a single Ru adatom on Ta(110) with Zr in a quarter of its top layer was studied in PBEsol (remark: the same calculation in r2SCAN+rVV10 missed its lab check on metal adatoms; the added element's arrangement is assumed), where its adsorption energy from the free atom (negative if bound) equals -7.912 eV.

Within RPBE, Cu/Co(0001) (single adatom) (remark: the same calculation in r2SCAN+rVV10 missed its lab check on metal adatoms) is found to have an adsorption energy from the free atom (negative if bound) of -2.517 eV.

Within PBEsol, an isolated Pd adatom on 2 ML of pseudomorphic Pd on Ru(0001) (remark: the same calculation in r2SCAN+rVV10 missed its lab check on metal adatoms; the added element's arrangement is assumed) is found to have an adsorption energy from the free atom (negative if bound) of -3.152 eV.

Within PBEsol, Pt/Cu(100) (single adatom) (remark: the same calculation in r2SCAN+rVV10 missed its lab check on metal adatoms) is found to have an adsorption energy from the free atom (negative if bound) of -5.588 eV.

Within PBEsol, an individual Au adatom on the (111) face of gold (remark: the same calculation in r2SCAN+rVV10 missed its lab check on metal adatoms) is found to have an adsorption energy from the free atom (negative if bound) of -2.894 eV.

one Ru adatom on O/Mo(110) (θ_O = 0.5 ML, 2×1 order, O in threefold hollows) was studied in RPBE (remark: the same calculation in r2SCAN+rVV10 missed its lab check on metal adatoms; a lower site may have been missed; the adatom is metastable, as it's lower once it enters or rearranges the surface), where its adsorption energy from the free atom (negative if bound) equals -4.153 eV.

an isolated Rh adatom on Rh(111) with 0.25 ML of Ni substituted into the surface layer was studied in r2SCAN+rVV10 (remark: this method missed its lab check on metal adatoms; functionals disagree on its spin; the added element's arrangement is assumed), where its adsorption energy from the free atom (negative if bound) equals -4.293 eV.

Within rev-vdW-DF2, a single Pd adatom on monolayer MoS₂ (remark: the same calculation in r2SCAN+rVV10 missed its lab check on metal adatoms) is found to have an adsorption energy from the free atom (negative if bound) of -2.337 eV.